Computed values

| Compound | Space group | Theory | DOS within ~0.4 eV of EF [states/eV per atom] |
|---|---|---|---|
| orthorhombic Ga2B4AsSb5 | #25 | DFT-PBEsol | 0.071 |